Computed values

Zr3Mg2 [R-3m] by EAM (force field) => K_0 122 GPa
HfSeTe [P3m1] by HSE06+D3(BJ) => cell volume per atom 25.9 Å³/atom